When a 2D sheet of S8Sn2TiZr is calculated with HSE06, the CBM depth below vacuum is 5.48 eV.